Q: What does DFT (LDA) give for a two-dimensional (2D) nanosheet of ordered Sn0.5Ge0.5Se2 [P2/m, No. 10] (1 layer)?
A: The computed energy band gap is 0.2 eV.

Task: estimate the hybrid DFT (HSE06) result for KMgSbCl6 [P312].
Answer: computed energy band gap 4.3 eV

Task: estimate the hybrid DFT (HSE06) result for a slab cut parallel to the (10-10) plane of Ba2LaAg6 (about 7 Å thick ({11-20} on the underlying hexagonal axes), with Au for the outermost Ag).
Answer: computed energy band gap 0.0 eV

Q: What does HSE06+D3 give for Zr3S3Se2Te [Cm, No. 8]?
A: The computed energy band gap is 0.5 eV.

Task: estimate the EV93 result for the (1 1 0) face of LiInF3 [P-1, No. 2] (8.8 Å film).
Answer: computed energy band gap 0.0 eV

Task: estimate the HSE03 result for the (010) surface of SnGe2SeTe2 [Cm] (4.2 Å film) (remark: doubtful: the k-mesh, or the interpolation on it, may be too coarse).
Answer: computed energy band gap 0.9 eV

Q: What does hybrid DFT (HSE06) give for the (1 0 0) face of Ba2Cu2O3 [C2/m, No. 12] (12.9 Å film)?
A: The computed energy band gap is 3.2 eV.

Task: estimate the r²SCAN-L result for Al4Ni [C2/m, No. 12].
Answer: computed energy band gap 0.0 eV

Q: What does DFT (LDA) give for Li4Sr4AsP3 [Pm, No. 6]?
A: The computed energy band gap is 1.0 eV.

Task: estimate the hybrid DFT (HSE06) result for the (110) surface of CrTi2Te4 [C2/m] (3.6 Å film) (remark: doubtful).
Answer: computed energy band gap 1.1 eV

Q: What does vdW-DF2 give for MnCuPt8Pd6 [Cmmm, No. 65]?
A: The computed energy band gap is 0.0 eV.

Q: What does LAK give for Ba2PbZr3O9 [C2, No. 5]?
A: The computed energy band gap is 4.1 eV.

Q: What does hybrid DFT (HSE06) give for the (1 0 0) face of ZrInAl2 [I-4m2, No. 119] (8.0 Å film)?
A: The computed energy band gap is 0.0 eV.

Task: estimate the TASK result for the (1 1 0) face of magnesium metasilicate post-perovskite (10.3 Å film).
Answer: computed energy band gap 5.6 eV
In experiments on bulk MgSiO3 (enstatite, Pbca), the band gap is 8.8 eV (300 K, normal-incidence specular reflectance).

Q: What does HSE12s give for the (1 1 0) face of MgAg8Sn2 [C2/m, No. 12] (7.9 Å film)?
A: The computed energy band gap is 0.0 eV.

Q: What does HSE12 give for a two-dimensional (2D) nanosheet of As2O3 (arsenious oxide) [P21, No. 4] (1 layer)?
A: The computed energy band gap is 5.4 eV.
Measurements on bulk As2O3 (phase not stated) find a band gap of 4.0 eV (approximate value).

Q: What does DFT (r2SCAN) give for the (0 0 1) face of NaIn2I3 [Immm, No. 71] (7.2 Å film)?
A: The computed energy band gap is 1.9 eV.

Task: estimate the hybrid DFT (HSE06) result for Ca5Mg3C16 [Fmmm, No. 69].
Answer: computed energy band gap 3.3 eV

Task: estimate the DFT (r2SCAN) result for the (11-20) face of La2RhSe [R-3m, No. 166] (8.2 Å film).
Answer: computed energy band gap 0.0 eV

Task: estimate the PBEsol+DMFT result for MnTe (manganese monotelluride) [F-43m, No. 216].
Answer: computed energy band gap 2.3 eV
In the lab, MnTe (zincblende, F-43m) shows a band gap of 3.18 eV (film, 10 K).

Task: estimate the r²SCAN+D3(BJ) result for Al4Te4BrClI2 [P1, No. 1].
Answer: computed energy band gap 2.2 eV

Q: What does GW (G₀W₀@PBEsol) give for the (0001) face of hexagonal LaH3O3 (5.7 Å film) (remark: doubtful)?
A: The computed energy band gap is 6.6 eV.

Task: estimate the hybrid DFT (HSE06) result for the (0001) face of Rh3In4 [R-3m, No. 166] (14.5 Å film).
Answer: computed energy band gap 0.0 eV

Task: estimate the DFT (PBEsol) result for TaVWMo [Cmmm].
Answer: computed energy band gap 0.0 eV